Within r2SCAN+rVV10, In_Sn (site 2 of 4) in Sn4S7Te (Pm) (25% In) (remark: doubtful: the average over energy may be far from the value at the Fermi level itself, and can even change the other way) is found to have a density of electronic states g(E) within roughly 0.4 eV on either side of the Fermi level of 0.230 states/eV per atom. Within HSE06, neutral V_Sb (site 1 of 2) in Ga7PAs4Sb2 (C2) (28-atom cell) is found to have a calculated maximum gap around the Fermi energy of 0.389 eV and a calculated gap between the highest occupied and lowest unoccupied levels of 0.000 eV.